Simulation summary

compound; symmetry; functional; mean distance from Tl to its 6 nearest neighbours [Å]; mean distance from K to its 6 nearest neighbours [Å]
monoclinic K2TlLi3I3Br3; Cm; PBEsol; 3.329; 3.321